Computed values

Na2AuSb [#63], Eu on the Na site, Δμ at the growth limit of lowest defect ΔHf / r²SCAN+rVV10 with HSE06 band edges (remark: further charges may be stable) / formation energy with Fermi level at valence band top (charge +2) 0.17 eV / formation energy with Fermi level at valence band top (charge +1) -0.04 eV
ordered Mg0.75Hg0.25Te [#215], Li on the Mg site / r²SCAN+rVV10 with HSE06 band edges / zero phonon line (electron capture at charge 0) 1.61 eV / relaxation energy (electron capture at charge 0) 0.46 eV / mean phonon energy (electron capture at charge 0) 22 meV / lower bound on the Huang Rhys factor (electron capture at charge 0) 20.9 / classical barrier to nonradiative capture (electron capture at charge 0) 0.71 eV / emission peak if radiative (electron capture at charge 0) 1.15 eV
NiRh3Ga2 [#164], (11-20) facet, NiRh3Ga2 termination above NiRh3Ga2 / r²SCAN / moment within spheres of topmost atoms (Rh) 0.31 μB / moment within spheres of topmost atoms (Ni) 1.06 μB
ordered Hf0.5Zr0.5O2 [#7], Ta on the Hf site neighboring Sr on the Hf site, alloy with ordered site occupancy / HSE06 (remark: some electrons of Sr_Hf–Ta_Hf(-5) may be the host's own; Sr_Hf–Ta_Hf(-5) may not be converged) / transition level above valence band (-3/-5) 5.40 eV / transition level below conduction band (-3/-5) 0.18 eV